Calculations on GeBiSbTe4 (P2_1/m) with r2SCANh (remark: doubtful: it includes the strain energy of another functional's geometry) yield a ΔH_mix relative to GeBi2Te4 (R-3m) and GeSb2Te4 (R-3m) of -0.847 meV atom⁻¹.